{"compound": "copper platinum scandium oxide CuPt2ScO6", "space_group": "P-1", "method": "r2SCAN", "formation enthalpy [eV/atom]": -1.47}
{"compound": "ErH2Cl", "space_group": "P6/mmm", "system": "no spin", "method": "r2SCAN+rVV10", "formation enthalpy [eV/atom]": -1.30}
{"compound": "Ti7Mn8Ga", "space_group": "Pm-3m", "method": "r2SCAN", "average volume per atom [Å3/atom]": 14.0}
{"compound": "CsAsO3", "space_group": "Pbcm", "method": "r2SCAN", "average volume per atom [Å3/atom]": 19.3}
{"compound": "zirconium aluminum antimonide Zr2AlSb2", "space_group": "P1", "method": "r2SCAN+rVV10", "ρ [g cm⁻³]": 6.95, "energy above the lowest-energy combination of other phases [meV per atom]": 42, "atomization energy per atom [eV/atom]": 4.94, "DOS(EF) [per eV per atom]": 0.42}
{"compound": "copper cadmium oxide CuCdO2", "space_group": "C2/c", "method": "r2SCAN+U", "average volume per atom [Å3/atom]": 11.3}
{"compound": "SrMnSi2O6", "space_group": "I4/m", "method": "r2SCAN+U", "ρ [g cm⁻³]": 3.52}
{"compound": "BiRuO3F", "space_group": "Cc", "method": "r2SCAN", "magnetic moment [μB per atom]": 0.00}
{"compound": "lanthanum molybdenum nitride LaMoN3", "space_group": "R3c", "method": "PBEsol", "calculated band-gap energy [eV]": 1.06}
{"compound": "manganese aluminum vanadium selenide MnAl2VSe5", "space_group": "Cm", "method": "r2SCAN", "bulk modulus [GPa]": 28}
{"compound": "Nb2VN3", "space_group": "P-6m2", "method": "r2SCAN", "largest local moment [Bohr magnetons]": 1.23, "μ_0M_s [T]": 0.00, "abs((N_↑ − N_↓)/(N_↑ + N_↓)) at EF [%]": 0.00, "energetic preference for ferromagnetism over the lowest-lying alternative ordering [meV per magnetic atom]": -91}
{"compound": "ZrIrBi", "space_group": "F-43m", "method": "r2SCAN", "magnetic moment [μB per atom]": 0.00}
{"compound": "silver copper selenide AgCu2Se2", "space_group": "P-4m2", "method": "r2SCAN+rVV10", "calculated band-gap energy [eV]": 0.00}
{"compound": "barium ytterbium indium fluoride BaYbInF7", "space_group": "P2/c", "method": "r2SCAN", "remark": "the magnetic order is undecided", "largest local moment [Bohr magnetons]": 0.29, "μ_0M_s [T]": 0.00, "abs((N_↑ − N_↓)/(N_↑ + N_↓)) at EF [%]": 3, "energetic preference for ferromagnetism over the lowest-lying alternative ordering [meV per magnetic atom]": -1}
{"compound": "Nb4VN5", "space_group": "P63/mmc", "method": "r2SCAN", "bulk modulus [GPa]": 316}
{"compound": "Ti2Mn3Al intermetallic", "space_group": "P63/mmc", "method": "PBEsol", "logarithmic average phonon frequency ω_log [meV]": 23.6, "clean-limit London penetration depth [nm]": 79, "ξ0 (clean limit) [nm]": 729, "λ × mean-squared phonon energy [meV²]": 263}
{"compound": "manganese nitride Mn4N3", "space_group": "Cmmm", "method": "r2SCAN", "formation enthalpy [eV/atom]": -0.56}
{"compound": "BeH(BH4)", "space_group": "I212121", "method": "r2SCAN", "remark": "the crystal is unstable", "average H2 desorption energy for complete release [eV per molecule]": 0.23}
{"compound": "LuTaOs4Sn2 intermetallic", "space_group": "P4/mmm", "system": "(112)-oriented surface", "method": "r2SCAN", "work function Φ [eV]": 4.50}
{"compound": "chromium ruthenium phosphide CrRuP", "space_group": "Pnma", "method": "r2SCAN", "average volume per atom [Å3/atom]": 13.3}
{"compound": "Zr7O10(NO)F9", "space_group": "P3c1", "method": "HSE06", "calculated band-gap energy [eV]": 1.39}
{"compound": "strontium manganese oxide SrMnO2", "space_group": "Pna21", "system": "(320)-oriented surface", "method": "r2SCAN", "surface energy γ [J/m2]": 0.79}
{"compound": "nickel aluminum silicide Ni4AlSi3", "space_group": "P-6m2", "method": "r2SCAN", "magnetic moment [μB per atom]": 0.00}
{"compound": "zinc cobalt telluride Zn3CoTe5", "space_group": "Pm", "method": "r2SCAN+rVV10", "formation enthalpy [eV/atom]": -0.37}
{"compound": "Fe2Ga2Te5", "space_group": "Cmcm", "method": "r2SCAN+rVV10", "largest local moment [Bohr magnetons]": 3.16, "μ_0M_s [T]": 0.00, "abs((N_↑ − N_↓)/(N_↑ + N_↓)) at EF [%]": 0.00}
{"compound": "lanthanum copper oxide LaCu2O4", "space_group": "C2/c", "method": "r2SCAN", "calculated minimum direct band gap [eV]": 0.48}
{"compound": "mercury selenide Hg3Se2", "space_group": "R-3m", "system": "start: HSE06", "method": "G0W0 from HSE06 with spin-orbit coupling", "G₀W₀ margin of the topological class [eV]": 0.33, "E_inv (G0W0, negative for inverted bands) [eV]": -0.33, "lasting inversion energy E_inv at the G_0W_0 level [eV]": 0.00}
{"compound": "titanium iridium oxide TiIrO4", "space_group": "Pc", "method": "r2SCAN", "average volume per atom [Å3/atom]": 10.6}
{"compound": "zinc tungsten oxide ZnWO3", "space_group": "C2/m", "method": "r2SCAN+U", "ρ [g cm⁻³]": 8.31}
{"compound": "Cu3SbS4", "space_group": "Pmn21", "method": "r2SCAN+rVV10", "calculated band-gap energy [eV]": 0.00, "measured": "Cu3SbS4 (famatinite, I-42m): band gap 0.74 eV (298 K)"}
{"compound": "copper gallium oxide CuGa3O6", "space_group": "P21/m", "method": "r2SCAN", "formation enthalpy [eV/atom]": -1.66}
{"compound": "copper gallium antimonide Cu3Ga2Sb3", "space_group": "P3", "method": "r2SCAN+rVV10", "magnetic moment [μB per atom]": 0.00}